Calculated properties

* rhombohedral ZnInGaO4 in R3m, no. 160, phosphorus substituting for zinc, ordered cell, defect charge +3: PBEsol (remark: its small supercell probably lowers the symmetry) radial distance R of the 3 nearest O atoms from P 1.57 Å, longitudinal force constant ΦL(P–O) for the 3 O atoms nearest to P 25.3 eV/Å², distance between P and its 4th closest O neighbour 1.60 Å, P–O stretching force constant for the 4th nearest O atom 19.4 eV/Å², distance between P and its 5th closest O neighbour 2.73 Å, P–O stretching force constant for the 5th nearest O atom -1.7 eV/Å²